First-principles data

We ran DFT (PBEsol) on Ac4 Cl16 Cs3 K1 (R-3m) and found that its alloy formation enthalpy from the Fd-3m parent compounds KAcCl4 and CsAcCl4 is -1.208 meV atom⁻¹.